ωB97M-V//r2SCAN+rVV10 predicts that the reaction Ni* + 2 F* + HNMe2(g) → Ni vacancy + NiF(NMe2)(g) + HF(g) at a top Ni atom (originally bonded to 5 F) on NiF2(110) (1.20 nm² cell) (remark: r2SCAN+rVV10 missed its lab check on which materials etch) has an overall ΔE per removed atom of 5.98 eV. rev-vdW-DF2//r2SCAN+rVV10 predicts that the etch reaction InF3(s) + Htfac(g) → InF2(tfac)(g) + HF(g) (tfac = trifluoroacetylacetonate) of InF3(s) [R-3c] (remark: only r2SCAN+rVV10 has a lab check's verdict) has an overall ΔE per removed atom of 2.26 eV. rev-vdW-DF2//r2SCAN+rVV10 predicts that the etch reaction SnF4(s) + CF3COOH(g) → SnF3(CF3COO)(g) + HF(g) of SnF4(s) [I4/mmm] (remark: only r2SCAN+rVV10 has a lab check's verdict) has an overall ΔE per removed atom of 1.44 eV. r2SCAN+rVV10 predicts that the reaction Zn* + 2 F* + Si(CH3)3(OCH3)(g) → ZnF(OCH3)(g) + SiF(CH3)3(g) at the added Zn atom (originally bonded to 5 F) on ZnF2(110) with one added ZnF2 unit (surface unit cell of 1.65 nm²) (remark: this method missed its lab check on which materials etch) has an overall ΔE per removed atom of 2.38 eV. rev-vdW-DF2//r2SCAN+rVV10 gives the reaction Y* + 3 F* + 3 Ga(NMe2)3(g) → Y vacancy + Y(NMe2)3(g) + 3 GaF(NMe2)2(g) at a top Y atom (originally bonded to 3 O and 3 F) on fluorinated bixbyite Y2O3(111), F areal density 3.1 × 10¹⁴ cm⁻² (surface unit cell of 1.94 nm²) (remark: r2SCAN+rVV10 missed its lab check on which materials etch) an overall ΔE per removed atom of 10.03 eV. rev-vdW-DF2//r2SCAN+rVV10 predicts that the reaction Zr* + 4 F* + CH3OH(g) → Zr vacancy + ZrF3(OCH3)(g) + HF(g) at a top Zr atom (originally bonded to 6 F; already out on the surface, 6.4 Å from its lattice site) on fluorinated monoclinic ZrO2(-111), with 18.0 F per nm² (in a rebuilt form of the surface, 1.33 nm² cell) (remark: r2SCAN+rVV10 missed its lab check on which materials etch; the surface has many rebuilt forms, and lower ones may exist; the surface is metastable, as it has a lower form) has an overall ΔE per removed atom of 2.35 eV. RPBE//r2SCAN+rVV10 predicts that the reaction Al* + 3 F* + 3 CH3COOH(g) → Al vacancy + Al(CH3COO)3(g) + 3 HF(g) at a top Al atom (originally bonded to 3 F and 3 O) on fluorinated α-Al2O3(0001) with 10.2 F/nm² (restructured surface, 1.37 nm² supercell) (remark: r2SCAN+rVV10 missed its lab check on which materials etch; the surface has many rebuilt forms, and lower ones may exist) has an overall ΔE per removed atom of 2.95 eV. RPBE//r2SCAN+rVV10 predicts that the etch reaction NiO(s) + 2 HCl(g) + 2 PMe3(g) → NiCl2(PMe3)2(g) + H2O(g) of NiO(s) [Fm-3m] (remark: only r2SCAN+rVV10 has a lab check's verdict; another spin state is close in energy) has an overall ΔE per removed atom of -2.80 eV. RPBE//r2SCAN+rVV10 predicts that the reaction Pd* + 2 Cl* + C2H6(g) → Pd vacancy + PdCl(C2H5)(g) + HCl(g) at a top Pd atom (originally bonded to 4 Cl) on α-phase PdCl2(110) (surface unit cell of 1.55 nm²) (remark: r2SCAN+rVV10 missed its lab check on which materials etch) has an overall ΔE per removed atom of 2.43 eV. ωB97M-V//r2SCAN+rVV10 predicts that the reaction Al* + 3 F* + Htfac(g) → AlF2(tfac)(g) + HF(g) (tfac = trifluoroacetylacetonate) at the added Al atom (originally bonded to 5 F) on AlF3/α-AlF3(01-12) with one AlF3 unit added (surface unit cell of 1.92 nm²) (remark: r2SCAN+rVV10 missed its lab check on which materials etch) has an overall ΔE per removed atom of 2.26 eV. r2SCAN+rVV10 gives the reaction Y* + 3 F* + 2 CH4(g) → YF(CH3)2(g) + 2 HF(g) at the added Y atom (originally bonded to 6 F) on YF3(010) with one added YF3 unit (1.66 nm² cell) (remark: this method missed its lab check on which materials etch) an overall ΔE per removed atom of 8.99 eV. ωB97M-V//r2SCAN+rVV10 gives the reaction Cd* + 2 F* + 2 SiH4(g) → Cd vacancy + CdH2(g) + 2 SiH3F(g) at a top Cd atom (originally bonded to 7 F) on CdF2(111) (1.50 nm² cell) (remark: r2SCAN+rVV10 missed its lab check on which materials etch) an overall ΔE per removed atom of 2.79 eV. HSE06-D3(BJ)//r2SCAN+rVV10 predicts that the reaction Ba* + 2 F* + 2 CH4(g) → Ba vacancy + Ba(CH3)2(g) + 2 HF(g) at a top Ba atom (originally bonded to 7 F) on BaF2(111) (1.48 nm² cell) (remark: r2SCAN+rVV10 missed its lab check on which materials etch) has an overall ΔE per removed atom of 11.45 eV. ωB97M-V//r2SCAN+rVV10 predicts that the etch reaction PbF2(s) + PMe3(g) → PbF2(PMe3)(g) of PbF2(s) [Fm-3m] (remark: only r2SCAN+rVV10 has a lab check's verdict) has an overall ΔE per removed atom of 1.61 eV. HSE06-D3(BJ)//r2SCAN+rVV10 predicts that the reaction Hf* + 4 F* + 2 SiH4(g) → Hf vacancy + HfH2F2(g) + 2 SiH3F(g) at a top Hf atom (originally bonded to 6 F) on (-111) surface of HfF4 (surface unit cell of 1.78 nm²) (remark: r2SCAN+rVV10 missed its lab check on which materials etch) has an overall ΔE per removed atom of 4.90 eV. r2SCAN+rVV10 gives the etch reaction MgCl2(s) + 2 Hacnac(g) → Mg(acnac)2(g) + 2 HCl(g) (acnac = 4-iminopent-2-en-2-olate) of MgCl2(s) [R-3m] an overall ΔE per removed atom of 2.16 eV.